Ti3W4 [R-3m], (0001) surface, 6.3 Å film by r²SCAN → surface energy σ 3.44 J/m2
Rb3AuI2 [#139], neutral H(i) center, simulation box of 30 atoms by PBEsol+D3(BJ) → total spin moment per cell 1 μ_B, largest local magnetic moment (spin contribution) 0.499 μ_B
A15 trichromium silicide, Sb(Cr) center, 1/24 substitution by r²SCAN → DOS within ~0.4 eV of EF 0.702 states/eV per atom
HfTi4C5 [C2/m], (100) surface, 8.9 Å film by rev-vdW-DF2 (remark: doubtful: it includes the strain energy of another functional's geometry) → surface energy σ 4.21 J/m2
BaMg2Ga6 [Immm], K substituting for Ba, 1 in 4 by WC (remark: doubtful: it includes the strain energy of another functional's geometry) → substitution energy E_sub 1.48 eV
Ir2O2F3 [C2/c], (110) surface, 8.7 Å film by HSE06 (remark: doubtful) → calculated smallest valence-to-conduction band gap at the same k-point 0.327 eV
Y6Al2C, slab model of the (111) surface, ≈11-Å-thick layer with the outermost Al substituted by Ga, indices in the ordered crystal's lattice basis by r²SCAN → work function φ 3.62 eV
L12 TiPt3, Cu(Ti) center, 1/8 substitution by PET-OMat-S (machine-learned potential) → substitution energy E_sub 2.06 eV
Mg4RhCu3 [#123], neutral H(i) center, simulation box of 32 atoms by HISS → DOS within ~0.4 eV of EF 0.300 states/eV per atom
MgCdO2 [#59] by HSE06 → calculated largest eigenvalue gap in the neighborhood of the Fermi level 2.562 eV, calculated HOMO-LUMO gap 2.562 eV
ScHfZn2 [#123] by SevenNet-l3i5 (machine-learned potential) → GH 29.35 GPa, E_Hill 79.89 GPa, c11 111.2 GPa, c12 90.94 GPa, c13 86.81 GPa, c33 110.6 GPa
Sc5Ag4Al(110) surface [#123], t_film = 9.6 Å by LDA → work function φ 3.88 eV
Ta4Pt [#2] by r²SCAN → V/N 17.4 Å^3/atom
Mg3VRh4 [#123], neutral v(Mg) center (8-fold site), simulation box of 32 atoms by GGA-PBEsol → DOS within ~0.4 eV of EF 0.892 states/eV per atom, degree of spin polarisation around EF 8.16 %, total spin moment per cell 1.081 μ_B, largest local magnetic moment (spin contribution) 0.265 μ_B
Ag8CuSn2 [#12] by r²SCAN → V/N 17.8 Å^3/atom
RuRhZnSn(110) surface [#216], t_film = 8.7 Å by HISS+SOC → calculated E_gap 0.00 eV
Rh2NiZn3 [P-3m1], (10-10) surface, 10.8 Å film by HSE12s (remark: doubtful: it includes the strain energy of another functional's geometry) → surface energy σ 2.02 J/m2
PdAu14In [#38], neutral Pd(Au) center (site 3 of 7), simulation box of 32 atoms by optPBE-vdW → DOS within ~0.4 eV of EF 0.295 states/eV per atom
pyrochlore lanthanum stannate, Sc(Sn) center, 1/8 substitution by r2SCAN+D3(BJ)-ATM → total spin moment per cell 1 μ_B, largest local magnetic moment (spin contribution) 0.090 μ_B
WFe2Al [P4/mmm] by PBEsol+SOC → DOS within ~0.4 eV of EF 0.895 states/eV per atom
Rh2CoCu2Al5 [#38] by GGA-PBEsol → DOS within ~0.2 eV of EF 0.418 states/eV per atom, degree of spin polarisation around EF 1.57 %, GH 61.51 GPa, E_Hill 164.9 GPa, largest local magnetic moment (spin contribution) 0.262 μ_B, Poisson's ratio (Voigt–Reuss–Hill average) 0.340
Pt7Sn3 [#12] by r²SCAN → DOS within ~0.2 eV of EF 0.245 states/eV per atom
lithium orthogermanate (Li4GeO4) [#63] by GGA-PBEsol → enthalpy of formation -2.07 eV/atom
gadolinium orthoaluminate perovskite, Sn(Al) center, 1/8 substitution by r²SCAN → total spin moment per cell 55 μ_B, largest local magnetic moment (spin contribution) 6.656 μ_B
Cs2MgI4 [#139] by GGA-PBEsol (remark: without LO-TO splitting) → highest phonon wavenumber at q = 0 (without LO–TO splitting) 190 1/cm
Tl2CuCl2Br2 [#139] by LDA+U → DOS within ~0.4 eV of EF 0.418 states/eV per atom
Mo2VS3Se3 [Cm], sheet, 1 layer by SCAN+rVV10 (remark: doubtful: it includes the strain energy of another functional's geometry) → enthalpy of formation -0.79 eV/atom
In4AlP4Sb(100) surface [#119], t_film = 8.4 Å by HSEsol+SOC (remark: doubtful: this k-mesh is coarse for a metal) → CBM depth below vacuum 3.88 eV
Pb3SnSe3Te [P4mm], neutral Pb vacancy (site 2 of 3), 32-atom cell, from the pure elements by LDA (remark: doubtful: it includes the strain energy of another functional's geometry) → defect formation energy 1.73 eV
MgWRh6 [#123], Al(Mg) center, 1/4 substitution by r²SCAN → substitution energy E_sub -1.14 eV
wolfram (W) [#223], Na(W) center (14-fold site), 1/32 substitution by optB86b-vdW → DOS within ~0.4 eV of EF 0.484 states/eV per atom
Zr2O(11-20) surface [#164], t_film = 4.9 Å by r²SCAN → mean nearest-neighbour (NN) spacing 2.143 Å, separation of the film's two opposite outermost atomic planes 3.103 Å, shortest interatomic distance 2.086 Å